| Crystal | Symmetry | Theory | Result | measured |
|---|---|---|---|---|
| Ag5BiSeS3 | P-1 | r2SCAN+rVV10 | theoretical density 7.32 g cm⁻³; energy relative to competing phases 15 meV per atom; atomization energy per atom 3.22 eV per atom | - |
| InI (indium(I) iodide) | Cmcm | r²SCAN | theoretical density 5.31 g cm⁻³ | density 5.32 g/cm³ (orthorhombic, 298 K) |
| YCu$_3$ScTc$_3$O$_{12}$ | R$\bar{3}$ | r2SCAN+U+rVV10 | theoretical density 6.32 g cm⁻³ | - |
| La2Sc4O9 | C2/m | r²SCAN | theoretical density 5.15 g cm⁻³; energy relative to competing phases 149 meV per atom; atomization energy per atom 6.98 eV per atom | - |